## HgSe₂Te₂Zn₃ (R3m)
MACE-MPA-0 (machine-learned potential) results
bulk modulus K: 44 GPa

## Al₂Ni (I4₁/amd)
DFT-r2SCAN results
DOS near EF (about ±0.2 eV): 0.376 states/eV per atom

## MnNi₆ (C2/m), with the lattice vectors of MnFe₆
DFT-HSE06 results
magnetic moment: 1.2 Bohr magnetons per atom

## PdRuSi₃V (Pmm2)
DFT-r2SCAN results
ρ: 6.152 g/cm³
mean distance to the closest neighbouring atom: 2.440 angstrom
a-axis length: 3.946 angstrom
cell length b: 3.998 angstrom
length of lattice vector c: 5.863 angstrom
average of the 8 shortest interatomic distances from the Pd site: 2.494 angstrom

## Pd5Hg (C2/m)
DFT-HSE06 results
DOS near EF (about ±0.2 eV): 0.862 states/eV per atom

## GeRh₄TiZn₂ (P4/mmm)
DFT (LDA) results
remark: doubtful: it includes the strain energy of another functional's geometry
formation enthalpy: -0.7 eV per atom

## MoIr2Co (Cmcm), +0.75% biaxial strain in the (001) plane
DFT-r2SCAN results
longest Co bond length in the first coordination shell: 2.726 angstrom
out-of-plane strain normal to (001): -0.514 %

## C₁₀H₆S₂ (P-1)
DD-r2SCANH results
calculated minimum direct band gap: 4.297 eV

## C₆H₁₂N₂O₄Sn (C2/c)
rVV10 results
lowest optical phonon frequency at Γ (imaginary shown as negative): 30.77 cm^-1

## AlCuS₂ (P4₂/m), with the lattice vectors of CuAlSe₂
PBEsol+D3 results
harmonic average of the effective mass of holes over crystal directions: 1.593 mₑ
experiment: unstrained AlCuS2 (I-42d): hole mass = 1.1 m_e (single crystal, heavy holes, topmost valence band V1, from exciton translation mass 1.0-1.3, exciton reflectivity analysis)

## F₆NiSb (R-3), external pressure of 1.5 GPa
DFT-PBEsol results
volume per atom: 13 Å³/atom

## HI (Fm-3m), external pressure of 1.5 GPa
SCAN results
DOS near EF (about ±0.2 eV): 0.532 states/eV per atom
avg. Fermi velocity vF: 5.499 10⁵ m/s